Calculated properties

ωB97M-V//r2SCAN+rVV10 gives trisilylamine adsorbed on Si(100)-(2×1), with one NH2 and one H on each dimer, and every NH2 on the same side of the row (coverage 0.85 per nm², intact) (remark: not checked against measurements) an adsorption energy E_ads (negative = exothermic) of -0.66 eV.

RPBE-D3//r2SCAN+rVV10 gives SeEt2 adsorbed on hydroxylated α-Al2O3(0001), with 15.3 bridging OH per nm² (coverage 0.73 per nm², intact) (remark: not checked against measurements) an adsorption energy E_ads (negative = exothermic) of -0.75 eV.

r2SCAN+rVV10 gives the ligand transfer F* + SiBr4 → Br* + SiFBr3, which hands Br to a top La atom (originally bonded to 9 F) on LaF₃ surface with (0001) orientation (1.33 nm² cell) (remark: not checked against measurements) an E_ads of the reactant prior to reaction (more negative = stronger binding) of -0.67 eV, an energy change of reaction, separated reactants to products after desorption of -0.78 eV, a reaction energy before product desorption, relative to the separated reactants of -1.45 eV and a desorption energy of the volatile product of 0.67 eV.

r2SCAN ΔSCF on r2SCAN+rVV10 geometries predicts that a C atom (in C5H15N2Si; bonded to 3 H and N; one of 4 alike) of the adsorbed product of the step O-H* + SiMe2(NMe2)2 → O-SiMe(NMe2)2* + CH4 on hydroxylated α-cristobalite SiO₂(101) (single silanols, 4.9 OH/nm²) (coverage 0.61 per nm²) (remark: not checked against measurements; the product may have lower forms) has a carbon 1s core-level shift (CLS) vs. the C atom with 3 H and one N as nearest neighbours in the free SiMe2(NMe2)2 molecule of 0.10 eV, a C 1s XPS binding energy shift due to initial-state effects, relative to C attached to 3 H and N in bis(dimethylamino)dimethylsilane (BDMADMS) vapor of 0.74 eV and a C 1s final-state shift referenced to C bonded to 3 H and N in the free Me2Si(NMe2)2 molecule of -0.64 eV.

DD-r2SCAN predicts that a Wᵢ center in 4H-silicon carbide (space group P6₃mc) (net spin 0 μB at charge +4 and 1 μB at charge +3) (remark: an unsure charge correction; such values missed their lab check) has an emission linewidth at 0 K for electron capture by the +4 charge state of 0.38 eV.

ωB97M-V without VV10//ωB97X-D3(BJ) gives gaseous SbH2(vinyl) (name: dihydrido(vinyl)antimony) (remark: not checked against measurements) a static isotropic electronic polarizability α_iso of 10.5 Å³.

rev-vdW-DF2 predicts that atomic O adsorbed on bare W(110) (coverage 0.88 per nm²) (remark: the same calculation in r2SCAN+rVV10 missed its lab check) has an adsorption energy E_ads (negative = exothermic) of -7.38 eV and an adsorption energy using one-half the total energy of free O₂ as the zero of -4.29 eV.

harmonic transition-state theory on RPBE//rev-vdW-DF2 predicts that the reaction of adsorbed SiH₄ with adsorbed Cl to form adsorbed SiH₃ and adsorbed HCl on the Si-terminated (110) facet of Mo₃Si has a common logarithm of the rate constant of the forward reaction in s⁻¹ per site, at 200 °C and unit coverages of -0.3, a common logarithm of the rate constant of the forward reaction in s⁻¹ per site, at 300 °C and unit coverages of 2.1, a common logarithm of the rate constant of the forward reaction in s⁻¹ per site, at 400 °C and unit coverages of 3.9 and a log10(k_rev/s⁻¹) at 300 °C, per site at unit coverages of 8.7.

r2SCAN+rVV10 predicts that a free-standing (111) film of 5 cation layers cut from polar orthorhombic (Pca21) HfO2 (polar axis c, with 1 × (O added as a peroxide) on each face per 45 Å² cell) (remark: not checked against measurements) has a mid-film polar off-centering as a proportion of bulk, measured along the bulk off-centering direction of 73 %, a mid-film cation–anion polar displacement (in-plane magnitude) of 0.212 Å and a surface-normal component of the polar displacement at mid-thickness (cations vs. anions, toward the positive face) of 0.066 Å.

r2SCAN with semicore states gives an O atom (bonded to 2 In, 1 Ga and 1 Zn at 1.83 to 2.33 Å) in amorphous mixed oxide of indium, gallium and zinc in the atomic proportions 4:2:3 (defect-free, quenched sample 3) (remark: such values missed their lab check; a learned potential made the glass) a C_Q(¹⁷O) of -3.78 MHz.

HSE06 band edges on the r2SCAN+rVV10 line-up predicts that a shorted capacitor of tetragonal (P4mm) PbTiO3 (001) between RuO2-ended SrRuO3(001) electrodes (17 cation planes thick, ending in PbO, cubic perovskite SrRuO3 strained to fit the film, abrupt single-domain model, with Ba in place of all the outermost cations at its top interface, polarized away from the top interface) (remark: this method missed its lab check; sensitive to spin; a band edge is near the Fermi level in r2SCAN+rVV10, so carriers may spill into the film) has an electron Schottky barrier height with polarization pointing away from the interface of 2.10 eV, an n-type Schottky barrier with polarisation pointing towards the interface of 0.61 eV, a hole barrier height for polarization directed away from the interface of 0.76 eV and a Φ_p (P pointing toward the interface) of 2.25 eV.

transition-state theory on HSE06-D3(BJ)//r2SCAN+rVV10 predicts that the reaction AsH3(g) → AsH2* + H* (dissociative adsorption) at the two atoms of one dimer (bare Ge and bare Ge) on clean Si₀.₅Ge₀.₅(001)-(2×1) strained to Si (−2.0%) (2.36 nm² cell) (remark: r2SCAN+rVV10 missed its lab check on barriers; one random arrangement of the alloy) has a decadic logarithm of the rate per available site in 1/s, from the gas phase over the barrier, at 1 Torr and 400 °C of 3.0, a decadic logarithm of the rate per available site in 1/s, from the gas phase over the barrier, at 1 Torr and 600 °C of 2.9, a decadic logarithm of the rate per available site in 1/s, from the gas phase over the barrier, at 1 Torr and 800 °C of 2.9, a decadic logarithm of the rate per available site in 1/s, from the gas phase over the barrier, at 1 Torr and 1000 °C of 2.9, a common logarithm of the rate constant in s⁻¹ for the adsorbed reactant to cross the barrier at 400 °C of 6.2 and a common logarithm of the rate constant in s⁻¹ for the adsorbed reactant to cross the barrier at 600 °C of 7.6.

r2SCAN with HSE06 band edges predicts that interstitial Mo in Pb2ZrTiO6 (space group R3m) (with the pure elements as reservoirs) (remark: a lower state may be missing; not checked against measurements) has a defect formation energy E^f for a mid-gap Fermi level of 1.88 eV and a stable charge state q at midgap E_F of 4 e.

HSE06 hybrid DFT predicts that V_O defect in the interface region of a-ZrO₂ on a-Al₂O₃ (3.0 Å into the amorphous Al2O3 from interface 1, at a site bonded to 3 Al) (remark: one site in one model; this method missed its lab check) has an isotropic HFCC (27Al) of the atom with the largest spin population, charge state +1 of 905.3 MHz.

DFT (PBEsol) gives fcc gold bicrystal with a Σ5 (310) symmetric tilt boundary, common axis [001] (remark: not checked against measurements) a work of separation (W_sep) of 2.00 J m⁻².

HSE06 on r2SCAN geometries predicts that an O atom (neighbours Ga at 1.84 Å (which has 4 O), Ga at 2.10 Å (4 O), In at 2.10 Å (5 O); 2.43 Å from the defect) at an O vacancy (charge +1; the missing O was bonded to 2 In and 1 Ga; nearest metals Ga at 2.0 Å, In at 2.3 Å, In at 2.6 Å, Zn at 2.8 Å and In at 3.1 Å) in melt-quenched amorphous InGaZnO₄ (quench rate 270 K/ps) (remark: not checked against measurements; a learned potential made the glass; this form is never the stable one in HSE06) has a ¹⁷O isotropic hyperfine coupling constant of -78.0 MHz, a smallest-magnitude principal component of the oxygen-17 hyperfine interaction of -70.7 MHz, an intermediate-magnitude ¹⁷O A-tensor principal component of -71.1 MHz and a ¹⁷O hyperfine tensor eigenvalue of greatest magnitude of -92.1 MHz.

r2SCAN+rVV10 gives one Mo atom on free-standing monolayer 1H-MoSe2 with a vacancy of one Mo and three of its Se neighbours (cut from the upper face) (where it lands from above, in a periodic sheet of 77 atoms) a top filled electronic level, measured from the vacuum level on the side where the atom sits of -5.38 eV and an absolute LUMO level on the vacuum scale, atom side of -4.76 eV.

rev-vdW-DF2 predicts that a single Ta adatom on bare wurtzite ZnO(10-10) (including any reaction with the surface) (remark: the same calculation in r2SCAN+rVV10 missed its lab check; it reacts with the surface, and a lower structure may well be missing) has an energy required to remove the adatom from the surface to vacuum as a free atom of 8.14 eV.

transition-state theory on PBEsol with r2SCAN+rVV10's prefactor gives Ni_1 on Al(111) (remark: the same calculation in r2SCAN+rVV10 missed its lab check on barriers; the prefactor is assumed, and may be tenfold off) a k_ex per path, adatom ↔ surface atom (T = 25 °C) of 1.3e+09 s⁻¹, a k_ex per path, adatom ↔ surface atom (T = 100 °C) of 6.2e+09 s⁻¹, a k_ex per path, adatom ↔ surface atom (T = 250 °C) of 3.6e+10 s⁻¹ and a k_ex per path, adatom ↔ surface atom (T = 400 °C) of 9.7e+10 s⁻¹.

DFT-LDA gives Zr-substituted perovskite SrTiO₃ (1 Zr on Ti sites per 4 formula units) ((110) film at 0% biaxial strain, space group P1, pseudocubic axes a ≤ b, single domain at 0 K and fixed strain) (remark: the same calculation in r2SCAN+rVV10 missed its lab check; for one orientation of the dopants; seems to include a switch that may be irreversible; the cell is polar, so this may be a frozen ferroelectric's response; omits the quantum motion that keeps real SrTiO3 non-polar) a through-thickness large-signal dielectric constant κ for a ±1 MV/cm field swing of 218, an out-of-plane induced polarization at 1 MV/cm (stiffer sense) of 7.79 μC/cm² and a capacitive energy density at 1 MV/cm (E ⊥ film plane, stiffer bias direction) of 3.45 J/cm³.

ωB97M-V//ωB97X-D3(BJ) predicts that the reaction of TaF₅ with HCOOH to form Ta(HCOO)F₄ and HF in the gas phase (remark: this method missed its lab check on transition metals' reaction enthalpies) has a heat of reaction ΔH at 298 K of -2.6 kJ/mol, a Gibbs free energy of the products relative to the reactants at 100 °C and 1 bar of 8.3 kJ/mol, a Gibbs free energy of the products relative to the reactants at 200 °C and 1 bar of 11.1 kJ/mol, a Gibbs free energy of the products relative to the reactants at 300 °C and 1 bar of 13.6 kJ/mol and a Gibbs free energy of the products relative to the reactants at 400 °C and 1 bar of 15.9 kJ/mol.

ωB97X-D3(BJ) gives gaseous AlBr3(CO)⁺ (doublet, cation of: tribromo(carbonyl)aluminium) a zero-point energy of 0.308 eV, a lowest harmonic vibrational frequency of 51 cm⁻¹ and a highest harmonic vibrational frequency of 2372 cm⁻¹.

ωB97X-D3(BJ) gives gaseous B(OMe)2⁺ (singlet, cation of: dimethoxoboron) a zero-point energy of 2.420 eV.

r2SCAN+rVV10//rev-vdW-DF2 gives NbCp(CO)4 adsorbed on Si-terminated NbSi2(10-12) (remark: the same calculation in rev-vdW-DF2 missed its lab check on binding energies; some starts fell apart, so it may be short-lived) a harmonic Gibbs free energy of adsorption at 10 Pa and 200 °C of -0.21 eV, a harmonic Gibbs free energy of adsorption at 10 Pa and 300 °C of 0.10 eV and a harmonic Gibbs free energy of adsorption at 10 Pa and 400 °C of 0.42 eV.